## CuIn3P2Te2 [P-4m2]
GGA-PBEsol results
volume: 27.5 Å³/atom